Relaxed structures from a DFT study of these cases:
- an S vacancy with added NH near the interface of amorphous SiO2 on monolayer MoS2
- an S vacancy near the interface of amorphous SiO2 on monolayer MoS2

They can include metastable forms and reference structures, such as a clean host or a free molecule. Learned potentials proposed many of the starting structures, and made any amorphous part.

A periodic cell (H9Mo16NO86S31Si41), relaxed in r2SCAN+rVV10:
184
Lattice="12.6898 0 0 0 10.9897 0 0 0 22.2049" pbc="T T T"
S 1.781 2.66 1.579
S 4.931 2.647 1.744
S 8.108 2.649 1.739
S 11.3 2.653 1.712
S 0.209 5.4 1.729
S 3.347 5.385 1.743
S 6.527 5.394 1.736
S 9.698 5.4 1.731
S 4.934 8.146 1.75
S 8.114 8.152 1.736
S 11.299 8.152 1.73
S 0.193 10.904 1.72
S 3.357 10.914 1.738
S 6.52 10.899 1.743
S 9.7 10.896 1.727
S 1.787 8.145 1.764
Mo 0.275 1.785 3.235
Mo 6.521 1.735 3.301
Mo 9.709 1.736 3.28
Mo 3.269 1.789 3.266
Mo 1.771 4.381 3.266
Mo 4.937 4.477 3.297
Mo 8.117 4.48 3.294
Mo 11.299 4.494 3.265
Mo 0.197 7.231 3.29
Mo 3.349 7.213 3.305
Mo 6.537 7.225 3.292
Mo 9.707 7.235 3.285
Mo 1.775 9.994 3.29
Mo 4.936 9.993 3.299
Mo 8.113 9.981 3.291
Mo 11.294 9.996 3.281
N 1.756 2.65 4.346
S 11.357 2.669 4.783
S 0.207 5.362 4.842
S 9.71 5.397 4.833
S 4.942 8.133 4.829
S 8.122 8.145 4.848
S 11.3 8.162 4.829
S 9.701 10.903 4.828
S 0.21 10.951 4.831
S 3.327 10.953 4.847
S 4.888 2.647 4.852
S 8.124 2.649 4.853
S 3.324 5.343 4.852
S 6.529 5.392 4.85
S 1.771 8.154 4.853
S 6.522 10.9 4.851
H 1.143 2.596 6.76
H 4.855 8.872 6.843
H 11.74 6.561 6.86
O 11.086 1.213 7.246
H 10.453 8.439 7.55
O 4.71 9.548 7.522
H 10.949 0.315 7.585
O 11.116 3.915 7.617
O 11.148 6.604 7.624
O 0.789 2.58 7.686
O 9.971 9.261 7.74
O 7.399 9.844 7.93
Si 11.698 2.479 7.975
Si 5.885 10.114 8.448
Si 10.993 5.272 8.532
O 5.577 0.705 8.65
O 3.335 2.154 8.687
Si 8.652 9.128 8.669
Si 1.813 2.313 9.106
O 8.317 7.595 9.052
O 9.529 5.283 9.201
O 5.715 3.204 9.335
Si 4.809 1.883 9.399
O 6.82 5.495 9.421
O 11.717 2.316 9.579
O 12.201 5.198 9.606
O 1.164 0.93 9.656
Si 8.259 6.152 9.739
O 5.848 9.404 9.907
O 1.506 3.542 10.092
O 8.937 9.905 10.059
Si 5.744 4.571 10.193
O 4.249 5.168 10.171
O 1.871 6.127 10.322
O 11.42 10.801 10.329
Si 12.398 1.086 10.405
Si 0.79 4.95 10.544
O 3.95 7.7 10.591
Si 3.358 6.261 10.945
O 4.561 1.627 10.979
Si 4.777 8.991 11.022
Si 9.915 10.758 10.977
O 9.376 1.306 11.054
O 3.697 10.184 11.23
O 8.337 6.117 11.359
O 6.08 4.41 11.776
O 0.026 1.521 11.92
O 10.795 6.022 11.906
Si 3.986 0.562 12.05
O 9.381 3.712 12.121
O 0.407 5.007 12.133
O 7.206 2.189 12.299
Si 8.83 2.198 12.298
Si 9.382 5.336 12.305
O 5.627 8.756 12.387
O 0.965 10.113 12.43
O 9.963 10.151 12.481
O 2.606 1.179 12.615
O 3.334 6.032 12.557
O 0.102 7.626 12.656
Si 1.085 0.696 12.835
Si 12.134 6.155 12.803
Si 6.291 3.349 12.97
O 5.047 0.17 13.212
Si 0.924 8.805 13.386
Si 5.998 9.873 13.51
O 7.537 10.338 13.466
O 9.27 1.383 13.647
O 4.894 2.835 13.615
O 2.45 8.287 13.623
Si 9.081 10.747 13.725
O 9.13 5.643 13.859
Si 3.018 6.798 13.952
O 7.128 3.953 14.228
O 0.656 0.912 14.361
O 11.674 6.006 14.352
O 1.844 6.057 14.815
O 4.387 6.899 14.824
O 0.272 9.312 14.795
O 5.705 9.222 14.947
Si 10.179 6.093 15.002
Si 4.313 2.901 15.137
O 3.062 3.889 15.138
O 9.609 10.151 15.109
O 9.62 7.542 15.442
Si 0.516 10.758 15.506
O 3.831 1.448 15.645
Si 7.028 3.732 15.837
Si 5.034 8.018 15.8
Si 2.05 4.872 15.913
O 5.452 3.49 16.137
Si 9.504 8.963 16.201
O 7.859 2.408 16.295
O 10.198 5.072 16.251
O 1.91 10.723 16.31
O 12.029 0.259 16.447
O 0.754 3.995 16.384
O 7.638 4.974 16.69
O 3.868 8.673 16.708
O 6.176 7.445 16.815
Si 2.925 0.867 16.855
O 8.102 9.181 17.01
O 10.773 8.995 17.175
O 2.696 5.495 17.265
Si 9.1 4.968 17.442
O 9.853 1.164 17.484
O 2.107 2.061 17.567
Si 8.606 2.146 17.726
Si 11.405 0.89 17.791
Si 0.858 3.09 17.758
O 3.882 0.115 17.909
Si 6.917 8.455 17.877
O 12.207 2.266 18.114
Si 4.083 9.504 18.091
O 9.195 3.572 18.247
O 9.394 6.192 18.425
O 5.685 9.372 18.458
O 0.241 8.602 18.617
H 7.029 0.83 18.675
Si 11.406 9.155 18.657
O 7.579 1.599 18.842
Si 2.362 5.307 18.863
O 1.252 4.107 18.954
O 11.491 10.76 18.967
O 2.955 8.962 19.108
O 7.658 7.875 19.187
O 1.767 6.659 19.475
Si 1.542 8.256 19.547
H 4.135 4.125 19.575
Si 9.132 7.291 19.591
O 10.361 8.361 19.617
O 3.703 4.972 19.696
O 1.095 8.775 20.997
O 9.096 6.67 21.07
H 8.323 6.189 21.375
H 1.576 8.545 21.803

A periodic cell (H9Mo16NO86S31Si41, charge +1, net moment 1 μB), relaxed in r2SCAN+rVV10:
184
Lattice="12.6898 0 0 0 10.9897 0 0 0 22.2049" pbc="T T T"
S 2.52 2.663 1.27
S 5.694 2.659 1.472
S 8.851 2.66 1.496
S 12.01 2.659 1.458
S 0.923 5.42 1.518
S 4.108 5.408 1.47
S 7.269 5.408 1.496
S 10.422 5.418 1.484
S 2.518 8.144 1.5
S 5.678 8.148 1.504
S 8.854 8.169 1.512
S 12.016 8.159 1.506
S 0.919 10.899 1.479
S 4.099 10.889 1.466
S 7.264 10.898 1.5
S 10.43 10.897 1.495
Mo 7.263 1.743 3.048
Mo 10.444 1.741 3.044
Mo 0.998 1.798 2.97
Mo 4.027 1.778 2.972
Mo 2.55 4.378 2.979
Mo 5.682 4.485 3.038
Mo 11.984 4.473 3.027
Mo 2.517 9.99 3.036
Mo 5.67 9.992 3.049
Mo 12.024 9.996 3.049
Mo 8.851 4.491 3.053
Mo 4.088 7.222 3.054
Mo 7.27 7.236 3.055
Mo 10.439 7.241 3.062
Mo 0.925 7.283 3.062
Mo 8.846 9.989 3.064
N 2.522 2.637 3.954
S 0.945 5.352 4.489
S 5.63 2.648 4.576
S 8.854 2.655 4.608
S 12.075 2.651 4.556
S 4.079 5.347 4.587
S 7.26 5.399 4.608
S 10.429 5.403 4.609
S 5.676 8.149 4.603
S 2.522 8.175 4.615
S 8.846 8.153 4.621
S 12.021 8.178 4.622
S 7.25 10.909 4.615
S 10.437 10.907 4.602
S 0.95 10.965 4.572
S 4.068 10.961 4.571
H 0.893 5.301 5.844
H 4.714 8.679 7.025
O 11.136 1.464 7.099
O 4.572 9.579 7.331
H 10.732 0.676 7.479
O 10.987 4.058 7.679
H 10.161 8.353 7.668
O 9.631 9.166 7.706
O 0.625 2.819 7.941
O 11.127 6.735 7.926
O 7.147 9.886 7.997
Si 11.681 2.643 8.06
H 11.981 7.12 8.149
Si 5.608 10.122 8.456
O 5.242 0.686 8.685
Si 10.826 5.315 8.704
Si 8.372 9.108 8.728
O 3.076 2.184 8.877
O 7.983 7.584 9.101
Si 1.527 2.371 9.235
O 9.299 5.331 9.216
Si 4.539 1.866 9.524
O 5.489 3.161 9.454
O 6.586 5.441 9.502
O 11.357 2.287 9.622
O 0.878 0.948 9.745
O 11.969 5.139 9.826
Si 8.008 6.142 9.801
O 5.478 9.309 9.841
O 8.704 9.852 10.118
Si 5.514 4.534 10.304
O 4.025 5.151 10.277
O 1.289 3.475 10.416
O 11.151 10.783 10.396
Si 12.101 1.1 10.455
O 1.617 6.072 10.466
O 3.65 7.67 10.704
Si 0.563 4.881 10.772
Si 9.657 10.729 11.049
O 9.073 1.261 11.135
O 4.39 1.571 11.106
Si 3.111 6.214 11.07
Si 4.493 8.971 11.062
O 3.433 10.171 11.292
O 8.113 6.108 11.415
O 5.85 4.393 11.889
O 12.398 1.494 11.998
O 10.551 5.995 12.023
Si 3.715 0.533 12.143
O 9.113 3.689 12.191
O 6.946 2.162 12.427
Si 8.571 2.171 12.384
O 0.17 5.008 12.351
Si 9.128 5.311 12.383
O 5.422 8.778 12.379
O 0.709 10.102 12.517
O 9.7 10.117 12.553
O 2.328 1.177 12.654
O 3.096 5.988 12.681
O 12.514 7.632 12.774
Si 0.804 0.696 12.889
Si 11.866 6.161 12.949
Si 6.031 3.324 13.085
O 4.734 0.115 13.336
Si 0.672 8.805 13.481
O 7.273 10.366 13.517
Si 5.752 9.854 13.555
O 9.042 1.362 13.728
O 4.621 2.825 13.722
O 2.196 8.264 13.706
Si 8.825 10.729 13.793
O 8.843 5.625 13.931
Si 2.752 6.776 14.056
O 0.422 0.913 14.434
O 6.856 3.92 14.358
O 11.377 6.04 14.49
O 1.565 6.061 14.928
O 4.114 6.867 14.941
O 0.037 9.318 14.898
O 5.518 9.134 14.971
Si 9.866 6.072 15.095
Si 4.03 2.888 15.238
O 9.322 10.112 15.183
O 2.811 3.916 15.273
O 9.276 7.499 15.568
Si 0.236 10.778 15.586
O 3.503 1.444 15.728
Si 4.795 8.003 15.866
Si 6.746 3.686 15.959
Si 1.771 4.881 16.026
O 5.175 3.424 16.263
O 9.886 5.017 16.319
Si 9.21 8.94 16.285
O 7.595 2.374 16.429
O 11.702 0.272 16.482
O 0.483 3.988 16.493
O 1.576 10.763 16.487
O 3.639 8.735 16.735
O 7.332 4.934 16.823
O 5.903 7.439 16.927
Si 2.634 0.892 16.974
O 7.833 9.187 17.13
O 10.499 8.963 17.248
O 2.381 5.525 17.395
Si 8.813 4.938 17.527
O 9.574 1.133 17.658
O 1.869 2.104 17.72
Si 11.141 0.866 17.867
Si 8.334 2.131 17.864
Si 0.582 3.094 17.869
O 3.615 0.135 18.011
Si 6.644 8.453 17.979
Si 3.827 9.522 18.14
O 11.952 2.231 18.213
O 8.927 3.564 18.373
O 9.127 6.191 18.472
O 5.412 9.373 18.562
O 12.653 8.516 18.72
Si 11.142 9.113 18.718
H 6.708 0.872 18.783
O 7.3 1.601 18.988
Si 2.063 5.299 18.985
O 11.286 10.714 19.03
O 0.924 4.127 19.073
O 2.679 8.949 19.128
O 7.385 7.863 19.293
H 3.958 4.204 19.43
Si 8.867 7.27 19.645
Si 1.298 8.234 19.62
O 1.509 6.64 19.679
O 10.091 8.348 19.709
O 3.412 4.906 19.791
O 8.836 6.582 21.108
O 0.991 8.749 21.132
H 8.115 5.974 21.289
H 1.071 9.692 21.297

A periodic cell (H9Mo16NO86S31Si41, charge +1, net moment 1 μB), relaxed in r2SCAN+rVV10:
184
Lattice="12.6898 0 0 0 10.9897 0 0 0 22.2049" pbc="T T T"
S 2.405 2.756 1.443
S 11.914 2.746 1.543
S 0.822 5.51 1.548
S 3.99 0.001 1.561
S 7.153 0.001 1.588
S 5.581 2.747 1.559
S 8.745 2.74 1.581
S 3.991 5.504 1.559
S 7.16 5.494 1.577
S 10.329 5.501 1.568
S 2.417 8.24 1.604
S 5.57 8.249 1.586
S 11.921 8.242 1.585
S 8.747 8.252 1.584
S 0.815 10.987 1.558
S 10.331 10.982 1.577
Mo 7.149 1.834 3.134
Mo 10.345 1.83 3.122
Mo 0.86 1.861 3.061
Mo 3.944 1.863 3.069
Mo 2.401 4.535 3.069
Mo 5.564 4.575 3.117
Mo 8.751 4.575 3.127
Mo 11.928 4.582 3.098
Mo 0.821 7.319 3.13
Mo 3.99 7.315 3.139
Mo 7.162 7.328 3.127
Mo 10.332 7.326 3.131
Mo 2.403 10.092 3.126
Mo 5.56 10.088 3.139
Mo 8.741 10.074 3.138
Mo 11.929 10.082 3.128
N 2.399 2.753 4.158
S 11.978 2.759 4.629
S 7.149 0.008 4.691
S 10.335 -0.001 4.666
S 0.837 0.062 4.664
S 3.959 0.067 4.665
S 5.517 2.747 4.665
S 8.755 2.744 4.682
S 0.842 5.449 4.659
S 3.956 5.445 4.667
S 7.154 5.487 4.675
S 10.345 5.485 4.669
S 5.576 8.24 4.68
S 8.743 8.236 4.685
S 11.928 8.243 4.684
S 2.403 8.251 4.685
H 2.384 2.748 5.176
O 11.156 1.402 7.114
H 4.545 8.565 7.275
O 4.556 9.519 7.387
H 10.77 0.618 7.519
O 10.993 4.007 7.659
H 12.009 6.913 7.669
H 10.203 8.342 7.681
O 9.653 9.145 7.685
O 11.086 6.694 7.83
O 0.65 2.767 7.901
Si 11.706 2.607 8.045
O 7.163 9.857 7.97
Si 5.633 10.102 8.456
O 5.272 0.676 8.623
Si 10.845 5.291 8.652
Si 8.395 9.092 8.708
O 3.104 2.167 8.828
O 8.002 7.572 9.092
Si 1.555 2.353 9.205
O 9.33 5.326 9.196
O 5.519 3.134 9.42
Si 4.565 1.842 9.479
O 6.616 5.418 9.47
O 11.399 2.274 9.615
O 0.919 0.935 9.74
O 12.007 5.144 9.761
Si 8.035 6.124 9.783
O 5.541 9.341 9.873
O 8.733 9.848 10.088
O 4.05 5.118 10.234
Si 5.541 4.509 10.267
Si 12.139 1.084 10.446
O 1.322 3.478 10.363
O 1.656 6.075 10.427
O 11.186 10.769 10.381
O 3.728 7.64 10.642
Si 0.594 4.886 10.715
Si 3.152 6.198 11.023
Si 9.689 10.714 11.027
O 9.109 1.246 11.113
O 4.408 1.524 11.055
Si 4.532 8.948 11.06
O 3.448 10.126 11.29
O 8.13 6.081 11.397
O 5.873 4.368 11.852
O 12.432 1.484 11.987
O 10.572 5.975 11.991
Si 3.741 0.504 12.115
O 9.143 3.669 12.174
O 0.197 5.002 12.295
O 6.978 2.142 12.399
Si 8.602 2.151 12.363
Si 9.153 5.291 12.363
O 5.44 8.74 12.388
O 0.732 10.089 12.492
O 9.723 10.096 12.529
O 2.361 1.157 12.635
O 3.143 5.983 12.636
O 12.531 7.618 12.739
Si 0.836 0.679 12.874
Si 11.892 6.144 12.91
Si 6.061 3.305 13.052
O 4.772 0.1 13.301
Si 0.695 8.785 13.448
Si 5.775 9.833 13.548
O 7.301 10.332 13.511
O 9.066 1.339 13.708
O 4.655 2.794 13.684
O 2.219 8.245 13.666
Si 8.853 10.706 13.774
O 8.875 5.604 13.913
Si 2.782 6.759 14.013
O 6.877 3.917 14.321
O 0.452 0.891 14.418
O 11.41 6.012 14.455
O 1.593 6.029 14.868
O 4.136 6.854 14.91
O 0.063 9.29 14.868
O 5.519 9.136 14.971
Si 9.903 6.054 15.072
Si 4.055 2.864 15.196
O 2.808 3.857 15.193
O 9.359 10.095 15.163
O 9.318 7.486 15.538
Si 0.275 10.746 15.562
O 3.563 1.414 15.708
Si 4.806 7.984 15.85
Si 6.76 3.691 15.923
Si 1.793 4.839 15.958
O 5.183 3.447 16.217
O 9.92 5.014 16.31
Si 9.242 8.922 16.264
O 7.589 2.367 16.391
O 0.498 3.965 16.44
O 1.63 10.721 16.438
O 11.752 0.232 16.474
O 3.648 8.696 16.733
O 7.361 4.93 16.789
Si 2.67 0.861 16.937
O 5.922 7.417 16.9
O 7.856 9.162 17.098
O 10.518 8.94 17.241
O 2.435 5.467 17.317
Si 8.836 4.923 17.509
O 9.599 1.131 17.569
O 1.882 2.072 17.657
Si 11.157 0.854 17.832
Si 8.351 2.11 17.812
Si 0.604 3.07 17.817
Si 6.666 8.433 17.948
O 3.637 0.11 17.99
Si 3.848 9.498 18.129
O 11.967 2.222 18.172
O 8.936 3.539 18.338
O 9.146 6.156 18.484
O 5.439 9.356 18.535
H 6.738 0.829 18.724
O 12.657 8.529 18.735
Si 11.143 9.116 18.717
O 7.336 1.55 18.94
Si 2.105 5.273 18.908
O 0.966 4.103 19.015
O 11.257 10.72 19.012
O 2.717 8.926 19.137
O 7.4 7.841 19.264
H 4.019 4.219 19.354
O 1.54 6.622 19.567
Si 8.878 7.256 19.637
Si 1.315 8.219 19.591
O 3.452 4.898 19.727
O 10.095 8.339 19.702
O 8.829 6.6 21.118
O 0.962 8.756 21.08
H 8.116 5.98 21.29
H 1.708 8.831 21.684

A periodic cell (H9Mo16NO86S31Si41, charge +1, net moment 1 μB), relaxed in r2SCAN+rVV10:
184
Lattice="12.6898 0 0 0 10.9897 0 0 0 22.2049" pbc="T T T"
S 2.53 2.654 1.344
S 12.045 2.65 1.541
S 5.713 2.652 1.534
S 0.945 5.404 1.534
S 4.122 5.395 1.535
S 10.459 5.407 1.547
S 0.943 10.89 1.542
S 4.116 10.889 1.533
S 8.882 2.646 1.559
S 7.295 5.4 1.553
S 2.54 8.133 1.569
S 5.706 8.145 1.56
S 12.042 8.141 1.568
S 8.879 8.16 1.564
S 7.287 10.894 1.558
S 10.463 10.89 1.559
Mo 1.026 1.778 3.043
Mo 4.045 1.781 3.037
Mo 2.533 4.396 3.044
Mo 7.284 1.738 3.107
Mo 10.471 1.733 3.113
Mo 5.702 4.478 3.095
Mo 8.881 4.48 3.108
Mo 12.053 4.488 3.09
Mo 0.949 7.219 3.111
Mo 4.119 7.212 3.107
Mo 7.296 7.23 3.111
Mo 10.46 7.231 3.117
Mo 2.534 9.982 3.1
Mo 5.693 9.987 3.107
Mo 8.871 9.979 3.119
Mo 12.057 9.98 3.11
N 2.535 2.651 4.025
S 5.65 2.649 4.637
S 12.114 2.661 4.631
S 4.091 5.345 4.64
S 0.972 5.35 4.643
S 0.974 10.942 4.644
S 4.089 10.956 4.63
S 8.877 2.65 4.667
S 7.287 5.391 4.662
S 10.467 5.393 4.655
S 2.536 8.143 4.662
S 5.7 8.14 4.656
S 8.871 8.144 4.677
S 12.057 8.141 4.673
S 7.274 10.902 4.67
S 10.465 10.886 4.654
H 4.847 8.744 6.859
H 0.878 2.654 6.96
H 11.652 6.729 7.079
O 10.909 1.355 7.204
O 4.584 9.522 7.363
H 10.68 0.464 7.505
O 10.897 3.988 7.669
O 10.924 6.68 7.71
H 10.209 8.464 7.684
O 9.696 9.281 7.799
O 0.532 2.666 7.873
O 7.169 9.914 8.003
Si 11.446 2.555 8.088
Si 5.621 10.117 8.444
O 5.222 0.686 8.64
Si 10.757 5.334 8.608
Si 8.387 9.145 8.748
O 3.049 2.178 8.812
O 8.008 7.607 9.073
O 9.275 5.336 9.226
Si 1.545 2.329 9.283
O 5.463 3.175 9.403
Si 4.54 1.866 9.474
O 6.558 5.469 9.467
O 11.396 2.316 9.672
O 11.955 5.215 9.685
O 0.865 0.941 9.763
Si 7.981 6.167 9.78
O 5.516 9.371 9.87
O 3.991 5.139 10.242
O 8.671 9.861 10.167
O 1.22 3.537 10.277
Si 5.49 4.548 10.261
O 1.618 6.119 10.405
O 11.135 10.795 10.409
Si 12.093 1.089 10.507
Si 0.521 4.97 10.666
O 3.698 7.671 10.663
O 4.337 1.58 11.049
Si 3.108 6.235 11.028
O 9.091 1.287 11.135
Si 4.511 8.981 11.057
Si 9.638 10.741 11.076
O 3.426 10.164 11.286
O 8.066 6.13 11.395
O 5.831 4.394 11.841
O 12.416 1.519 12.021
O 10.512 6.023 11.969
Si 3.714 0.536 12.119
O 9.09 3.715 12.171
O 0.125 5.04 12.241
O 6.932 2.171 12.382
Si 8.556 2.196 12.377
Si 9.093 5.34 12.357
O 5.418 8.779 12.386
O 0.695 10.119 12.506
O 2.329 1.185 12.637
O 3.076 6.007 12.637
O 9.706 10.151 12.583
O 12.487 7.652 12.73
Si 0.815 0.699 12.914
Si 11.832 6.183 12.889
Si 6.015 3.332 13.045
O 4.751 0.137 13.297
Si 0.65 8.809 13.46
O 7.271 10.374 13.522
Si 5.749 9.864 13.554
O 9.015 1.395 13.728
O 4.609 2.819 13.671
O 2.173 8.269 13.674
Si 8.814 10.76 13.817
O 8.822 5.658 13.903
Si 2.739 6.783 14.024
O 6.841 3.933 14.31
O 0.429 0.912 14.45
O 11.363 6.033 14.431
O 1.555 6.053 14.882
O 4.104 6.885 14.901
O 0.015 9.315 14.875
O 5.486 9.163 14.971
Si 9.859 6.095 15.063
Si 4.012 2.883 15.189
O 2.768 3.881 15.181
O 9.312 10.153 15.206
O 9.3 7.538 15.518
Si 0.239 10.76 15.592
O 3.513 1.433 15.691
Si 6.723 3.709 15.918
Si 4.776 8.009 15.854
Si 1.762 4.857 15.97
O 5.146 3.459 16.203
O 9.874 5.045 16.286
Si 9.212 8.954 16.287
O 7.558 2.391 16.388
O 0.466 3.985 16.448
O 11.717 0.257 16.493
O 1.6 10.728 16.452
O 3.619 8.72 16.733
O 7.319 4.957 16.771
Si 2.64 0.878 16.938
O 5.893 7.439 16.899
O 7.826 9.173 17.119
O 2.42 5.473 17.323
O 10.495 8.964 17.252
Si 8.795 4.96 17.493
O 9.564 1.165 17.577
O 1.848 2.088 17.653
Si 8.316 2.146 17.816
Si 0.574 3.09 17.827
Si 11.118 0.881 17.854
O 3.622 0.135 17.979
Si 6.631 8.443 17.966
Si 3.818 9.521 18.134
O 11.936 2.245 18.183
O 8.902 3.58 18.325
O 9.107 6.209 18.441
O 5.406 9.371 18.54
Si 11.108 9.139 18.738
H 6.728 0.851 18.764
O 12.626 8.568 18.753
O 7.298 1.603 18.946
Si 2.085 5.291 18.919
O 0.947 4.119 19.021
O 11.209 10.746 19.029
O 2.68 8.96 19.131
O 7.357 7.848 19.283
H 3.923 4.151 19.497
O 1.516 6.65 19.545
Si 8.842 7.265 19.641
Si 1.287 8.245 19.604
O 10.052 8.357 19.705
O 3.423 4.93 19.751
O 8.826 6.567 21.093
O 0.945 8.762 21.095
H 8.087 5.997 21.323
H 1.66 8.727 21.741

A periodic cell (H9Mo16NO86S31Si41, charge +2), relaxed in r2SCAN+rVV10:
184
Lattice="12.6898 0 0 0 10.9897 0 0 0 22.2049" pbc="T T T"
S 2.63 2.629 1.245
S 5.817 2.633 1.467
S 8.979 2.631 1.492
S 12.137 2.631 1.466
S 1.036 5.379 1.455
S 4.229 5.374 1.463
S 7.396 5.381 1.488
S 10.549 5.39 1.473
S 2.64 8.095 1.476
S 5.809 8.119 1.488
S 8.974 8.143 1.492
S 12.131 8.113 1.492
S 1.043 10.859 1.467
S 4.219 10.857 1.457
S 7.388 10.873 1.488
S 10.555 10.87 1.484
Mo 7.386 1.72 3.037
Mo 10.569 1.714 3.038
Mo 1.122 1.755 2.96
Mo 4.143 1.753 2.962
Mo 2.631 4.373 2.96
Mo 5.807 4.459 3.028
Mo 8.979 4.464 3.041
Mo 12.142 4.469 3.014
Mo 1.044 7.196 3.023
Mo 4.22 7.189 3.032
Mo 7.396 7.211 3.042
Mo 10.552 7.211 3.045
Mo 2.635 9.938 3.015
Mo 5.791 9.959 3.033
Mo 8.968 9.961 3.05
Mo 12.154 9.952 3.027
N 2.635 2.626 3.892
S 12.207 2.64 4.549
S 1.073 10.906 4.55
S 4.186 10.917 4.542
S 5.754 2.626 4.557
S 8.979 2.632 4.593
S 1.065 5.332 4.55
S 4.191 5.324 4.557
S 7.39 5.376 4.597
S 10.565 5.378 4.589
S 2.631 8.11 4.582
S 5.8 8.12 4.586
S 8.97 8.127 4.608
S 12.154 8.119 4.59
S 7.372 10.88 4.599
S 10.569 10.866 4.581
H 0.885 2.651 7.021
H 4.541 8.635 7.129
O 10.951 1.39 7.161
O 4.522 9.579 7.308
H 10.681 0.514 7.473
H 11.864 6.893 7.524
O 10.874 4.006 7.686
H 10.135 8.437 7.686
O 10.957 6.697 7.782
O 9.614 9.254 7.756
O 0.519 2.703 7.921
O 7.102 9.907 7.985
Si 11.432 2.576 8.107
Si 5.558 10.123 8.434
O 5.188 0.695 8.643
Si 10.732 5.336 8.656
Si 8.322 9.143 8.737
O 3.015 2.171 8.852
O 7.95 7.607 9.079
O 9.231 5.346 9.212
Si 1.515 2.318 9.34
O 5.429 3.179 9.426
Si 4.514 1.866 9.504
O 6.517 5.469 9.491
O 11.347 2.3 9.678
O 11.924 5.179 9.731
O 0.817 0.925 9.772
Si 7.94 6.17 9.795
O 5.427 9.319 9.82
O 8.616 9.88 10.141
O 1.184 3.509 10.347
Si 5.457 4.547 10.298
O 3.957 5.137 10.277
O 1.577 6.094 10.435
O 11.08 10.783 10.405
Si 12.044 1.07 10.52
Si 0.486 4.946 10.725
O 3.632 7.665 10.704
O 9.043 1.289 11.14
O 4.327 1.574 11.076
Si 3.064 6.221 11.071
Si 4.461 8.976 11.059
Si 9.581 10.741 11.073
O 3.393 10.172 11.284
O 8.045 6.133 11.405
O 5.802 4.393 11.876
O 12.366 1.498 12.033
O 10.486 6.021 11.993
Si 3.677 0.534 12.137
O 9.056 3.715 12.181
O 0.09 5.031 12.295
O 6.897 2.171 12.415
Si 8.521 2.196 12.392
Si 9.064 5.34 12.375
O 5.405 8.801 12.363
O 0.67 10.111 12.528
O 2.287 1.192 12.627
O 9.648 10.138 12.573
O 3.028 5.989 12.676
O 12.462 7.648 12.762
Si 0.779 0.694 12.926
Si 11.798 6.185 12.927
Si 5.983 3.331 13.084
O 4.697 0.127 13.324
Si 0.626 8.807 13.491
O 7.232 10.393 13.537
Si 5.717 9.865 13.557
O 8.998 1.39 13.733
O 4.57 2.831 13.712
O 2.147 8.264 13.705
Si 8.781 10.757 13.82
O 8.784 5.658 13.919
Si 2.703 6.776 14.063
O 6.814 3.922 14.35
O 0.41 0.915 14.465
O 11.323 6.04 14.464
O 1.517 6.061 14.932
O 4.074 6.868 14.93
O 12.681 9.322 14.904
O 5.467 9.137 14.961
Si 9.816 6.089 15.086
Si 3.985 2.89 15.236
O 9.288 10.14 15.203
O 2.77 3.922 15.271
O 9.252 7.525 15.556
Si 0.205 10.772 15.613
O 3.455 1.444 15.719
Si 4.757 8.001 15.863
Si 6.707 3.687 15.955
Si 1.732 4.883 16.035
O 5.137 3.42 16.254
O 9.837 5.026 16.299
Si 9.179 8.955 16.297
O 7.561 2.379 16.422
O 11.672 0.276 16.501
O 0.447 3.988 16.504
O 1.549 10.747 16.502
O 3.603 8.731 16.734
O 7.289 4.939 16.815
O 5.872 7.441 16.916
Si 2.602 0.889 16.978
O 7.797 9.19 17.133
O 10.466 8.969 17.261
O 2.348 5.529 17.399
Si 8.773 4.945 17.516
O 9.538 1.141 17.661
O 1.832 2.098 17.722
Si 11.104 0.874 17.884
Si 8.298 2.14 17.861
Si 0.55 3.093 17.881
O 3.594 0.135 18.005
Si 6.609 8.45 17.978
Si 3.795 9.521 18.137
O 11.917 2.236 18.231
O 8.891 3.574 18.365
O 9.095 6.201 18.456
O 5.377 9.365 18.563
O 12.615 8.53 18.749
Si 11.102 9.121 18.735
H 6.663 0.891 18.778
O 7.26 1.616 18.984
Si 2.035 5.303 18.991
O 11.241 10.723 19.048
O 0.902 4.125 19.083
O 2.644 8.951 19.123
O 7.35 7.857 19.292
H 3.948 4.237 19.421
Si 8.833 7.268 19.639
Si 1.271 8.236 19.628
O 1.473 6.641 19.686
O 10.048 8.354 19.722
O 3.387 4.92 19.796
O 8.808 6.559 21.095
O 0.999 8.756 21.15
H 8.156 5.861 21.212
H 1.06 9.707 21.28
